Calculated properties

When the recoil ejection of MoCl2 from the surface of (110)-oriented molybdenum with 4.8 × 10¹⁴ chlorine atoms/cm² added to its bare surface (MoCl2 kicked as a unit along the outward surface normal, shared ligands included, bound by 10 Mo-Mo and 4 Cl-Mo bonds, Mo 1.82 Å below the topmost atom, 0.84 nm² supercell, T = 0 K, one 9.885 eV recoil trajectory) is calculated with r2SCAN molecular dynamics, the kinetic energy of MoCl2 along the surface normal at t = 16.05 fs is 8.30 eV, the kinetic energy of MoCl2 along the surface normal at t = 33.48 fs is 5.97 eV, the kinetic energy of MoCl2 along the surface normal at t = 55.82 fs is 4.14 eV, the kinetic energy of MoCl2 along the surface normal at t = 77.63 fs is 3.04 eV, the kinetic energy of MoCl2 along the surface normal at t = 108.65 fs is 1.95 eV and the kinetic energy of MoCl2 along the surface normal at t = 148.84 fs is 1.06 eV.